DFT results

LAK on r²SCAN geometries gives an In atom (neighbours O at 2.02, 2.10, 2.11, 2.12 and 2.33 Å; nearest metal In at 3.09 Å; 4.46 Å from the defect) at an O vacancy (charge +1; the missing O was bonded to 3 In; nearest metals In at 2.2 Å, In at 2.3 Å, In at 2.8 Å, Zn at 3.6 Å and In at 3.7 Å) in amorphous multicomponent oxide with In, Ga and Zn cations in a mole ratio of 10:1:1 (remark: a learned potential made the glass; it may ionize in a larger cell; this form is never the stable one in HSE06) a s-projected atomic spin population (PAW sphere) of 0.003 electrons, a p-projected spin density integrated over the atomic PAW sphere of 0.002 electrons and a spin-up minus spin-down d occupation in the atom's PAW sphere of 0.001 electrons.